We ran HSE06 hybrid DFT on O-site vacancy in a low-density amorphous InGaZnO4 model (5.53 g/cm³) (N = 168 atoms, sample 5, E_F − E_CBM = 0, with respect to ½O2) (remark: a learned potential made the glass; not checked against measurements; corrected for the glass's own relaxation) and found that its combined formation (lowest) and long-range migration energy, E_f + E_b, in the +2 charge state is 3.94 eV.
When H at an interstitial site in amorphous In-Zn oxide (In:Zn = 1:1 at. ratio) (N = 162 atoms, sample 3, E_F − E_CBM = 0, with respect to ½H2) is calculated with DD-PBE0 (remark: a learned potential made the glass; the activation energy is too high, to judge by measurements), the combined formation (lowest) and long-range migration energy, E_f + E_b, in the +1 charge state is 0.07 eV.
When oxygen vacancy (V_O) in amorphous indium gallium zinc oxide with In:Ga:Zn = 3:2:1 (N = 174 atoms, sample 1, E_F − E_CBM = 0, with respect to ½O2) is calculated with HSE06 hybrid DFT (remark: a learned potential made the glass; not checked against measurements), the combined formation (lowest) and long-range migration energy, E_f + E_b, in the +2 charge state is 3.58 eV.
We ran r2SCAN meta-GGA on H at an interstitial site in amorphous In-Ga oxide (In:Ga = 1:2 at. ratio) (sample-averaged, Fermi level at the conduction band minimum (n-type limit), ½H2 reference) (remark: a learned potential made the glass; the activation energy is too high, to judge by measurements) and found that its combined formation (lowest) and long-range migration energy, E_f + E_b, in the +1 charge state is 0.37 eV.
When an O vacancy in amorphous In-Ga-Zn oxide (In:Ga:Zn = 4:2:3) (168-atom sample no. 5, Fermi level at the conduction band minimum, against ½O2) is calculated with HSE06 (relaxed in HSE06) (remark: a learned potential made the glass; not checked against measurements), the combined formation (lowest) and long-range migration energy, E_f + E_b, in the +2 charge state is 3.55 eV.
When interstitial H in amorphous In-Ga-Zn-O with an In:Ga:Zn atomic ratio of 5:1:3 (N = 168 atoms, sample 2, E_F − E_CBM = 0, with respect to ½H2) is calculated with DD-PBE0 (remark: a learned potential made the glass; the activation energy is too high, to judge by measurements), the combined formation (lowest) and long-range migration energy, E_f + E_b, in the +1 charge state is 0.37 eV.
We ran r2SCAN meta-GGA on oxygen vacancy (V_O) in amorphous indium gallium zinc oxide with In:Ga:Zn = 3:1:1 (sample-averaged, Fermi level at the conduction band minimum (n-type limit), ½O2 reference) (remark: a learned potential made the glass; not checked against measurements) and found that its combined formation (lowest) and long-range migration energy, E_f + E_b, in the +2 charge state is 2.84 eV.
When an O vacancy in amorphous In-Ga-Zn oxide (In:Ga:Zn = 1:2:1) (171-atom sample no. 5, Fermi level at the conduction band minimum, against ½O2) is calculated with HSE06 (relaxed in HSE06) (remark: a learned potential made the glass; not checked against measurements; corrected for the glass's own relaxation), the combined formation (lowest) and long-range migration energy, E_f + E_b, in the +2 charge state is 4.54 eV.
We ran r2SCAN meta-GGA on interstitial H in amorphous In-Ga-Zn-O with an In:Ga:Zn atomic ratio of 2:3:1 (N = 174 atoms, sample 4, E_F − E_CBM = 0, with respect to ½H2) (remark: a learned potential made the glass; the activation energy is too high, to judge by measurements) and found that its combined formation (lowest) and long-range migration energy, E_f + E_b, in the +1 charge state is 0.07 eV.
We ran DD-PBE0 on an O vacancy in amorphous In-Ga-Zn oxide (In:Ga:Zn = 2:1:2) (mean over samples, Fermi level at the conduction band minimum, against ½O2) (remark: a learned potential made the glass; not checked against measurements) and found that its combined formation (lowest) and long-range migration energy, E_f + E_b, in the +2 charge state is 3.90 eV.
When interstitial H in amorphous In-Ga-Zn-O with an In:Ga:Zn atomic ratio of 2:1:3 (N = 162 atoms, sample 6, E_F − E_CBM = 0, with respect to ½H2) is calculated with HISS (remark: a learned potential made the glass; the activation energy is too high, to judge by measurements), the combined formation (lowest) and long-range migration energy, E_f + E_b, in the +1 charge state is 0.45 eV.
When interstitial H in amorphous In-Ga-Zn oxide (In:Ga:Zn = 1:3:6) (154-atom sample no. 6, Fermi level at the conduction band minimum, against ½H2) is calculated with HSE06 (relaxed in HSE06) (remark: a learned potential made the glass; the activation energy is too high, to judge by measurements), the combined formation (lowest) and long-range migration energy, E_f + E_b, in the +1 charge state is 0.47 eV.
When oxygen vacancy (V_O) in amorphous indium gallium zinc oxide with In:Ga:Zn = 3:1:2 (N = 168 atoms, sample 5, E_F − E_CBM = 0, with respect to ½O2) is calculated with HISS (remark: a learned potential made the glass; not checked against measurements; the highest saddle's energy is only estimated), the combined formation (lowest) and long-range migration energy, E_f + E_b, in the +2 charge state is 4.15 eV.
When H at an interstitial site in amorphous Ga-Zn oxide (Ga:Zn = 1:2 at. ratio) (N = 156 atoms, sample 5, E_F − E_CBM = 0, with respect to ½H2) is calculated with DD-PBE0 (remark: a learned potential made the glass; the activation energy is too high, to judge by measurements), the combined formation (lowest) and long-range migration energy, E_f + E_b, in the +1 charge state is 1.38 eV.
We ran HSE06 hybrid DFT on oxygen vacancy in amorphous Ga2O3 (N = 180 atoms, sample 3, E_F − E_CBM = 0, with respect to ½O2) (remark: a learned potential made the glass; not checked against measurements) and found that its combined formation (lowest) and long-range migration energy, E_f + E_b, in the +2 charge state is 5.06 eV.
We ran HSE06 hybrid DFT on V_O defect in amorphous In-Ga oxide, In/Ga = 1/5 (N = 180 atoms, sample 1, E_F − E_CBM = 0, with respect to ½O2) (remark: a learned potential made the glass; not checked against measurements) and found that its combined formation (lowest) and long-range migration energy, E_f + E_b, in the +2 charge state is 4.53 eV.
We ran HISS on H at an interstitial site in amorphous In-Zn oxide (In:Zn = 5:1 at. ratio) (N = 174 atoms, sample 6, E_F − E_CBM = 0, with respect to ½H2) (remark: a learned potential made the glass; the activation energy is too high, to judge by measurements; the highest saddle's energy is only estimated) and found that its combined formation (lowest) and long-range migration energy, E_f + E_b, in the +1 charge state is 0.02 eV.
We ran HSE06 (relaxed in HSE06) on H at an interstitial site in amorphous Ga-Zn oxide (Ga:Zn = 1:1 at. ratio) (N = 162 atoms, sample 7, E_F − E_CBM = 0, with respect to ½H2) (remark: a learned potential made the glass; the activation energy is too high, to judge by measurements) and found that its combined formation (lowest) and long-range migration energy, E_f + E_b, in the +1 charge state is 0.93 eV.
We ran HSE06 (relaxed in HSE06) on interstitial H in amorphous In-Ga-Zn-O with an In:Ga:Zn atomic ratio of 1:3:2 (sample-averaged, Fermi level at the conduction band minimum (n-type limit), ½H2 reference) (remark: a learned potential made the glass; the activation energy is too high, to judge by measurements) and found that its combined formation (lowest) and long-range migration energy, E_f + E_b, in the +1 charge state is 0.69 eV.
When oxygen vacancy (V_O) in amorphous indium gallium zinc oxide with In:Ga:Zn = 2:1:1 (N = 171 atoms, sample 6, E_F − E_CBM = 0, with respect to ½O2) is calculated with HSE06 (relaxed in HSE06) (remark: a learned potential made the glass; not checked against measurements), the combined formation (lowest) and long-range migration energy, E_f + E_b, in the +2 charge state is 3.03 eV.
We ran HSE06 hybrid DFT on an O vacancy in amorphous Ga-Zn oxide (Ga:Zn = 2:1) (168-atom sample no. 6, Fermi level at the conduction band minimum, against ½O2) (remark: a learned potential made the glass; not checked against measurements) and found that its combined formation (lowest) and long-range migration energy, E_f + E_b, in the +2 charge state is 5.14 eV.
We ran HSE06 hybrid DFT on interstitial H in amorphous In-Ga-Zn-O with an In:Ga:Zn atomic ratio of 10:1:1 (N = 177 atoms, sample 4, E_F − E_CBM = 0, with respect to ½H2) (remark: a learned potential made the glass; the activation energy is too high, to judge by measurements) and found that its combined formation (lowest) and long-range migration energy, E_f + E_b, in the +1 charge state is -0.13 eV.
When an O vacancy in amorphous In-Zn oxide (In:Zn = 1:5) (150-atom sample no. 1, Fermi level at the conduction band minimum, against ½O2) is calculated with HISS (remark: a learned potential made the glass; not checked against measurements; the highest saddle's energy is only estimated; corrected for the glass's own relaxation), the combined formation (lowest) and long-range migration energy, E_f + E_b, in the +2 charge state is 4.02 eV.
When H at an interstitial site in amorphous Ga-Zn oxide (Ga:Zn = 5:1 at. ratio) (N = 174 atoms, sample 6, E_F − E_CBM = 0, with respect to ½H2) is calculated with DD-PBE0 (remark: a learned potential made the glass; the activation energy is too high, to judge by measurements), the combined formation (lowest) and long-range migration energy, E_f + E_b, in the +1 charge state is 1.65 eV.
We ran DD-PBE0 on H at an interstitial site in amorphous In-Ga oxide (In:Ga = 3:1 at. ratio) (N = 180 atoms, sample 2, E_F − E_CBM = 0, with respect to ½H2) (remark: a learned potential made the glass; the activation energy is too high, to judge by measurements) and found that its combined formation (lowest) and long-range migration energy, E_f + E_b, in the +1 charge state is 0.18 eV.
When V_O defect in amorphous In-Ga oxide, In/Ga = 1/1 (N = 180 atoms, sample 5, E_F − E_CBM = 0, with respect to ½O2) is calculated with DD-PBE0 (remark: a learned potential made the glass; not checked against measurements), the combined formation (lowest) and long-range migration energy, E_f + E_b, in the +2 charge state is 3.87 eV.
When interstitial H in amorphous In-Sn-Zn oxide (In:Sn:Zn = 3:1:2) (145-atom sample no. 4, Fermi level at the conduction band minimum, against ½H2) is calculated with DD-PBE0 (remark: a learned potential made the glass; the activation energy is too high, to judge by measurements), the combined formation (lowest) and long-range migration energy, E_f + E_b, in the +1 charge state is 0.23 eV.
We ran HISS on H at an interstitial site in amorphous In-Ga oxide (In:Ga = 2:1 at. ratio) (N = 180 atoms, sample 5, E_F − E_CBM = 0, with respect to ½H2) (remark: a learned potential made the glass; the activation energy is too high, to judge by measurements; the highest saddle's energy is only estimated) and found that its combined formation (lowest) and long-range migration energy, E_f + E_b, in the +1 charge state is 0.26 eV.
When H at an interstitial site in amorphous Ga-Zn oxide (Ga:Zn = 1:5 at. ratio) (sample-averaged, Fermi level at the conduction band minimum (n-type limit), ½H2 reference) is calculated with DD-PBE0 (remark: a learned potential made the glass; the activation energy is too high, to judge by measurements), the combined formation (lowest) and long-range migration energy, E_f + E_b, in the +1 charge state is 0.90 eV.
We ran HISS on H at an interstitial site in amorphous In-Zn oxide (In:Zn = 2:1 at. ratio) (N = 168 atoms, sample 6, E_F − E_CBM = 0, with respect to ½H2) (remark: a learned potential made the glass; the activation energy is too high, to judge by measurements) and found that its combined formation (lowest) and long-range migration energy, E_f + E_b, in the +1 charge state is 0.15 eV.
We ran HSE06 (relaxed in HSE06) on interstitial H in amorphous In-Zn oxide (In:Zn = 1:3) (153-atom sample no. 5, Fermi level at the conduction band minimum, against ½H2) (remark: a learned potential made the glass; the activation energy is too high, to judge by measurements; the highest saddle's energy is only estimated) and found that its combined formation (lowest) and long-range migration energy, E_f + E_b, in the +1 charge state is 0.17 eV.
We ran HSE06 hybrid DFT on interstitial H in amorphous In-Ga-Zn-O with an In:Ga:Zn atomic ratio of 1:4:1 (sample-averaged, Fermi level at the conduction band minimum (n-type limit), ½H2 reference) (remark: a learned potential made the glass; the activation energy is too high, to judge by measurements) and found that its combined formation (lowest) and long-range migration energy, E_f + E_b, in the +1 charge state is 0.77 eV.